Q: What does r2SCAN+rVV10 give for a vacuum-separated HfO2 (211) slab containing 5 cation planes and constructed from the antipolar orthorhombic structure (space group Pbca) (indexed on a 10.0 × 5.2 × 5.0 Å cell, in-plane lattice relaxed, with areas as cut, bare) (remark: not checked against measurements)?
A: The mean Bader charge of the cations in cation layer 1, counted inward from the surface and averaged over the two faces is 2.63 e, the mean Bader charge of the cations in cation layer 2, counted inward from the surface and averaged over the two faces is 2.66 e and the mean Bader charge of the cations in cation layer 3, counted inward from the surface and averaged over the two faces is 2.66 e.

Task: estimate the r2SCAN+rVV10 result for a vacuum-separated Hf0.5Zr0.5O2 (210) slab containing 7 cation planes and constructed from the antipolar orthorhombic structure (space group Pbca) (indexed on a 10.0 × 5.2 × 5.1 Å cell, Hf and Zr in alternate planes, bare) (remark: not checked against measurements).
Answer: mean cation Bader charge QB in cation layer 1 from the higher-vacuum-level side 2.58 e, mean cation Bader charge QB in cation layer 2 from the higher-vacuum-level side 2.66 e, mean cation Bader charge QB in cation layer 3 from the higher-vacuum-level side 2.67 e, mean cation Bader charge QB in cation layer 4 from the higher-vacuum-level side 2.67 e, mean cation Bader charge QB in cation layer 5 from the higher-vacuum-level side 2.67 e and mean cation Bader charge QB in cation layer 6 from the higher-vacuum-level side 2.66 e

Task: estimate the r2SCAN+rVV10 result for a freestanding ZrO2 membrane with (-111) faces and 5 cation layers, derived from the monoclinic P21/c polymorph (with 3 HCl taken up on each face per 44 Å² cell) (remark: not checked against measurements).
Answer: mean Bader charge of the cations in cation layer 1, counted inward from the surface and averaged over the two faces 2.65 e, mean Bader charge of the cations in cation layer 2, counted inward from the surface and averaged over the two faces 2.67 e and mean Bader charge of the cations in cation layer 3, counted inward from the surface and averaged over the two faces 2.68 e